When F on O's site next to Ga on Al's site in alpha-Al2O3 (space group R-3c) (charge +1, atom: O with 3 Al at 1.88 to 1.98 Å and 1 Ga at 1.89 Å, 1.9 Å from the defect) is calculated with r2SCAN, the O Bader charge q (ground state) is -1.56 e and the Δq_Bader(O) relative to the pristine bulk is 0.12 e. When aluminium nitride (space group P63mc, no. 186) (wurtzite structure, in tension along [10-10], other stresses relaxed) is calculated with r2SCAN, the true tensile stress at 15% strain is 43.2 GPa and the true tensile stress at 15.6% strain is 43.2 GPa. When CH2CHCCH* → CH2CHCC* + H* on Cu(111) is calculated with rev-vdW-DF2, the d_TS(C-H), breaking bond is 1.47 Å, the magnitude of the TS imaginary frequency with the slab atoms held fixed is 1042 cm-1, the net QTAIM charge on the adsorbate in the transition state is -0.43 e and the ΔZPE‡ (forward) is -0.20 eV. We ran r²SCAN+rVV10 + spin-orbit coupling on interstitial Cu inside the layer in free-standing monolayer InSe (remark: a shallow level, mostly set by the cell's size; depends on the cell's size; the same atoms are lower as another defect; such values missed their lab check) and found that its charge-state transition level (+/0) referenced to the VBM is 1.66 eV, its charge-state transition level (+/0) under the CBM is 0.39 eV and its charge-state transition energy E(+1/0) on the absolute vacuum scale is -4.58 eV.